First-principles data

According to r²SCAN+U+rVV10, a (1 1 2)-oriented NiSc<sub>4</sub>O<sub>8</sub> surface (Cmmm) (no spin) has an E<sub>vac</sub> − E<sub>VBM</sub> of 5.74 eV.
According to DFT-r2SCAN, a (1 0 0)-oriented NbTe<sub>3</sub> surface (Cmcm) has a N adsorption energy (r2SCAN) of -0.15 eV.